First-principles data

DFT-PBEsol run on NbTa2Ge4Si2, slab cut parallel to the (001) plane, around 13 Å in thickness, indices relative to the ordered structure's axes, outermost Ge exchanged for Ti finished: work function = 4.88 eV